DFT-HSE06 predicts that the (010) face of AsCsPb [R3m, #160] (film 15.3 angstroms in thickness) has an ionization energy of 3.02 eV.
optB88-vdW gives the (010) surface of LuH2O2Cl [P21/m] (6.9 Å film) an ionization energy of 7.31 eV.
DFT-r2SCAN predicts that the (100) face of ordered Rb0.5Li0.5Br [P4/nmm, #129] (film 10.0 angstroms in thickness) has an ionization energy of 6.52 eV.
DFT-HSE06 gives the (110) face of HfMoO4 [I41/amd, #141] (film 3.5 angstroms in thickness) an ionization energy of 4.53 eV.